DFT results

- Mg solute at the Σ13 (31-40)/[0001] symmetrical tilt grain boundary of hcp Ru, substituted for the most compressed Ru atom, one solute atom per 0.83 nm² of grain boundary: DFT (r2SCAN) (remark: this method missed its lab check) segregation energy from a substitutional site in bulk Ru (negative if bound) -0.36 eV